CHCO adsorbed on Cu(111) / rev-vdW-DF2 / shortest C-Cu distance (adsorbate C, surface Cu): 2.06 Å / C–H bond length in the adsorbate: 1.10 Å / C-C bond length of the adsorbed species: 1.33 Å / C–O bond length in the adsorbate: 1.17 Å
HfCp2Me2 adsorbed on bare Cu2O(111), not dissociated, surface concentration 0.81E14 cm-2 / r2SCAN+rVV10 (remark: the surface is metastable, as it has a lower form; at best metastable, as a reacted form is lower in r2SCAN+rVV10) / shortest adsorbate–surface C–Cu distance: 2.13 Å / shortest adsorbate–surface H–Cu distance: 1.87 Å / largest Δr(Hf–C) upon adsorption: 0.075 Å / largest Δr(C–H) upon adsorption: 0.020 Å